Within optB86b-vdW on r2SCAN geometries, hafnium diffusing by the vacancy mechanism in niobium disilicide (P6222) (on Nb's site, paired with a vacancy of Nb) (remark: not checked against measurements; an upper bound; activation energies built on it missed their lab check) is found to have an E_m along [001] of 4.74 eV, an upper bound on the barrier to 3D long-range migration, E_m of 4.99 eV and a highest saddle-point energy for solute jumps, relative to the most stable solute–vacancy pair of 4.05 eV.
diffusion of the interstitial N in bulk IrAl was studied in DFT-r2SCAN (remark: this method missed its lab check), where its activation energy for migration equals 0.48 eV.
Be_i diffusion in rutile tin dioxide (P42/mnm) (path: the lowest for long-range travel along one line, charge +2) was studied in DFT-r2SCAN (remark: not checked against measurements), where its migration energy barrier equals 0.77 eV, its migration volume (positive if pressure raises the barrier) equals 0.5 Å3, its strain derivative of the migration barrier for biaxial strain in the (001) plane (tensile positive) equals -45 meV/%, its (∂E_m/∂ε)_min over orientations, uniaxial stress along [100], tension positive equals -21 meV/% and its largest (most positive) strain coefficient of the migration energy among orientations, under uniaxial tension along [100] equals 3 meV/%.
Within RPBE on r2SCAN geometries, Si_i diffusion in Ta4N3 (I4/mmm) (vacancy-ordered rock-salt structure) (remark: not checked against measurements; a lower path may be missing) is found to have an E_m in the (001) plane of 4.17 eV, an upper bound on the barrier to 3D long-range migration, E_m of 5.42 eV and a formation energy of the highest transition state for Si migration, referenced to bulk Si of 7.80 eV.